Crystal	Symmetry	System	Method	Remark	Result
YCu3P2	P-3m1, trigonal	-	SCAN	doubtful: it includes the strain energy of another functional's geometry	enthalpy of formation -0.65 eV/atom
YbNiPtAs2	Cmme	1 + 1 superlattice	r²SCAN	doubtful: the average over energy may be far from the value at the Fermi level itself, and can even change the other way	DOS within ~0.4 eV of E_F 1.749 states/eV per atom
ordered LaPdGa2Si0.5Ge0.5	Pmm2, orthorhombic	superlattice, 1/1 stacking	v2-sregTM	-	DOS within ~0.4 eV of E_F 0.276 states/eV per atom
CoPdB2	P21/c	2 + 2 superlattice	PET-OMat-S (machine-learned potential)	-	incompressibility 251 GPa